First-principles data

PBE+D3(BJ) predicts that Sn substituting for Sb in Al3As2Sb in Imm2 (1 in 5) (remark: doubtful: the moment doesn't fit the electron count, so bands are partly filled on this k-mesh) has a computed max. energy gap near EF of 0.578 eV and a computed HOMO-LUMO energy gap ΔEHL of 0.000 eV.
PBEsol gives a sheet of 1T-HfS2 in P-3m1 (2 layers) an electron affinity χ of 5.35 eV.
MS2 gives substitutional germanium on the silicon site in beta-silicon nitride (1 in 12) (remark: doubtful: it includes the strain energy of another functional's geometry) a ΔE_sub of 2.40 eV.
PBEsol gives a (100)-oriented orthorhombic nickel germanide surface (7.9 Å film) a surface energy σ of 2.02 J m-2.
PBEsol predicts that a (100)-oriented tetragonal Ge5C surface in I-4m2 (7.5 Å film, hydrogen-capped) (remark: doubtful) has a DOS near EF (about ±0.2 eV) of 0.030 states/eV per atom.
PBE predicts that Heusler LiAg2In has a DOS near EF (about ±0.4 eV) of 0.287 states/eV per atom.
PBEsol predicts that Hf3ZrNb4N8 in P-6m2 has an average volume per atom of 10.9 Å³ per atom.
LDA gives fluorine on a lattice site in a sheet of carbon (1 in 32) (remark: doubtful: differences from other cells or methods may come from unequal k-meshes, smearings or other settings) a total spin magnetic moment of the cell of 0.237 Bohr magnetons and a maximum spin magnetic moment on a single atom of 0.015 Bohr magnetons.
PBE predicts that a (100)-oriented tetragonal ordered GaAs0.2Sb0.8 surface in I-4m2 (4.3 Å film) has an E_vac − E_VBM of 4.80 eV.
PBE gives a (001)-oriented tetragonal LaNiBN surface in P4/nmm (7.5 Å film) a WF of 2.13 eV.
PBEsol predicts that HfZr3O8 in I-42m has an average volume per atom of 11.0 Å³ per atom.
Tersoff (force field) gives a neutral vacancy (site 2 of 2) in ST12 germanium (24-atom cell, from the pure elements) a formation energy E_f of 1.84 eV.